Computed values

Co on Al's site in wurtzite AlN in P63mc was studied in HSE06 (remark: less sure for a partly filled d or f shell; a charge may not be stable; the host's gap may be too narrow; this method missed its lab check), where its (-/2-) level relative to the valence band maximum equals 5.52 eV and its (-/2-) level's depth below the conduction band minimum equals 0.08 eV. Within HSE06, a Co atom occupying a Sc lattice site in monoclinic ordered Sc0.125Al0.875N in Cm, no. 8 (an ordered alloy) (remark: less sure for a partly filled d or f shell; the host's gap may be too narrow; this method missed its lab check) is found to have a (2+/+) level relative to the valence band maximum of 0.31 eV, a (2+/+) level's depth below the conduction band minimum of 5.07 eV, a (+/0) level relative to the valence band maximum of 0.83 eV, a (+/0) level's depth below the conduction band minimum of 4.55 eV, a (0/-) level relative to the valence band maximum of 2.33 eV and a (0/-) level's depth below the conduction band minimum of 3.04 eV. B on Si's site in beta-Si3N4 in P63/m (net spin 1 μB at charge 0 and 0 μB at charge -1) was studied in r2SCAN (remark: this method missed its lab check), where its (0/-) level relative to the valence band maximum equals 0.34 eV and its (0/-) level's depth below the conduction band minimum equals 4.64 eV. Within HSE06, Na on Y's site in rhombohedral YOF in R-3m (remark: the host's gap may be too narrow) is found to have a (0/2-) level relative to the valence band maximum of 1.86 eV and a (0/2-) level's depth below the conduction band minimum of 4.77 eV. Within DD-RSH-CAM, a Cr atom occupying a Ga lattice site in GaP (gallium phosphide) (remark: less sure for a partly filled d or f shell; a charge may not be stable; this method missed its lab check) is found to have a (+/0) level relative to the valence band maximum of 0.11 eV, a (+/0) level's depth below the conduction band minimum of 2.20 eV, a (-/2-) level relative to the valence band maximum of 2.29 eV and a (-/2-) level's depth below the conduction band minimum of 0.02 eV. In the lab, GaP (F-43m) shows a defect level above the valence band of 0.5 eV (for Cr, donor (0/+), substitutional on cation site) and a defect level above the valence band of 1.85 eV (for Cr, double acceptor (2-/-), substitutional on cation site). In the lab, GaP (zincblende, F-43m) shows a defect level below the conduction band of 0.5 eV (for Cr, deep acceptor, second level). S on a lattice site in Ge was studied in HSE06 (remark: an unsure finite-size correction; spin-orbit coupling matters here, and is left out; this method missed its lab check), where its (+/0) level relative to the valence band maximum equals 0.51 eV and its (+/0) level's depth below the conduction band minimum equals 0.25 eV. In experiments on Ge (Fd-3m), the defect level below the conduction band is 0.3 eV (for S, donor (+/0), substitutional). Within HSE06, interstitial iron within the layer of free-standing single-layer 2H-MoTe2 (remark: such values missed their lab check) is found to have a (0/-) level relative to the valence band maximum of 1.36 eV, a (0/-) level's depth below the conduction band minimum of 0.21 eV and a (0/-1) charge transition level relative to the vacuum level of -3.86 eV. As on C's site next to Mg on C's site in C in Fd-3m (in its lowest form at each charge) was studied in HSE06, where its (0/-) level relative to the valence band maximum equals 3.26 eV, its pressure coefficient of ε(0/-1) − E_V equals 8 meV/GPa and its rate of change with pressure of E_C − E_T for the (0/-1) level equals -3 meV/GPa. Within r²SCAN with HSE06 band edges, a Sn atom occupying a Pb lattice site in rhombohedral Pb2ZrTiO6 (lead zirconium titanium oxide) in R3m, no. 160 (on the 3a site with 9 O neighbours at a mean 2.77 Å) (remark: the host's gap is unsure) is found to have a (2+/0) level relative to the valence band maximum of 1.35 eV and a (2+/0) level's depth below the conduction band minimum of 2.53 eV. an interstitial Sb solute atom in hydrogenated amorphous silicon carbonitride SiCN:H (39% H) (mean over cells' lowest sites) was studied in r2SCAN (remark: not checked against measurements; the glass is a bond-switching model; inside a band), where its (3+/2+) level relative to the valence band maximum equals -0.79 eV and its (2+/+) level relative to the valence band maximum equals -0.11 eV. Within r²SCAN with HSE06 band edges, an In atom occupying a Si lattice site in orthorhombic Si2CN4 in Aea2, no. 41 (remark: an unsure finite-size correction; the carriers may be the host's own; a charge may not be stable; the host's gap may be too narrow; this method missed its lab check) is found to have a (-/3-) level relative to the valence band maximum of 5.20 eV and a (-/3-) level's depth below the conduction band minimum of 0.58 eV. A B atom occupying an O lattice site in rutile SnO2 in P4_2/mnm, no. 136 was studied in r²SCAN with HSE06 band edges (remark: an unsure finite-size correction; the host's gap may be too narrow; the carriers probably lie mostly on the host's atoms), where its (5+/3+) level relative to the valence band maximum equals 1.45 eV and its (5+/3+) level's depth below the conduction band minimum equals 1.40 eV. An Al atom occupying a Si lattice site in 4H-SiC (on the hexagonal site of Si, net spin 1 μB at charge 0 and 0 μB at charge -1) was studied in DD-r²SCAN, where its (0/-) level relative to the valence band maximum equals 0.25 eV and its (0/-) level's depth below the conduction band minimum equals 3.25 eV. Experimentally, SiC (4H, P63mc) has a defect level above the valence band of 190 meV (for Al, shallow acceptor) and a defect level above the valence band of 190 meV (for Al, acceptor, shallower of two levels, thermal admittance spectroscopy). Within HSE06, a N atom occupying an O lattice site in monoclinic ZrO2 in P2_1/c, no. 14 (on the 4e site with 3 Zr + 1 O neighbours at a mean 2.21 Å) (remark: an unsure finite-size correction; the carriers may be the host's own; a charge may not be stable; the host's gap may be too narrow; not checked against measurements) is found to have a (5+/4+) level relative to the valence band maximum of 0.63 eV and a (5+/4+) level's depth below the conduction band minimum of 4.64 eV. An interstitial B atom in sinoite (Si2ON2) was studied in DD-RSH-CAM (remark: a lower state may be missing; the host's gap may be too wide; this method missed its lab check), where its (3+/2+) level relative to the valence band maximum equals 2.13 eV, its (3+/2+) level's depth below the conduction band minimum equals 5.98 eV, its (2+/+) level relative to the valence band maximum equals 3.01 eV, its (2+/+) level's depth below the conduction band minimum equals 5.10 eV, its (+/0) level relative to the valence band maximum equals 3.62 eV and its (+/0) level's depth below the conduction band minimum equals 4.48 eV. A La atom occupying a Ta lattice site in B-Ta2O5 in C2/c, no. 15 was studied in HSE06 (remark: less sure for a partly filled d or f shell; the carriers may be the host's own; a charge may not be stable; the host's gap is unsure), where its (4+/2+) level relative to the valence band maximum equals 0.75 eV and its (4+/2+) level's depth below the conduction band minimum equals 4.01 eV.